Calculated properties

Crystal & Space group & Case & Functional & Energy of cleavage [J m⁻²] \\
\hline
Ge2PtS2Te2 & C2/m & sheet, 2 layers & PET-OMAD-S+D3(BJ) (machine-learned potential) & 0.73 \\
NbS$_{5}$V & P2$_{1}$/m & ultrathin sheet, 2 layers & rVV10 & 0.50 \\
ordered GaSe$_{0.75}$S$_{0.25}$ & Cm & ultrathin sheet, 2 layers & PET-OMat-S+D3(BJ) (machine-learned potential) & 0.31 \\
Hf$_{3}$S$_{2}$Se$_{6}$Ta & P2/m & ultrathin sheet, 1 layer & r2SCAN+D3(BJ) & 0.37 \\
NbNi$_{2}$SeTe$_{2}$ & P2$_{1}$/m & ultrathin sheet, 2 layers & rVV10 & 0.48 \\
HfS$_{2}$Se$_{2}$V & Pm & ultrathin sheet, 2 layers & r2SCAN+D3(BJ) & 0.41 \\
S$_{5}$TeZr$_{3}$ & P31m & ultrathin sheet, 3 layers & HSE06+D3 & 0.23 \\
Ca$_{2}$Cl$_{2}$S & R$\bar{3}$m & ultrathin sheet, 1 layer & MACE-MPA-0+D3(BJ) (machine-learned potential) & 0.22 \\
ordered Sn$_{0.5}$Ge$_{0.5}$SSe & Cm & ultrathin sheet, 1 layer & HSE06+D3 & 0.22 \\
TaSe$_{2}$ (tantalum(IV) selenide) & R$\bar{3}$m & ultrathin sheet, 3 layers & rVV10 & 0.48 \\
RhSeI & P21/m & sheet, 1 layer & rev-vdW-DF2 & 0.26 \\
SnZrBr6 & C2/m & sheet, 1 layer & MACE-MPA-0+D3(BJ) (machine-learned potential) & 0.19 \\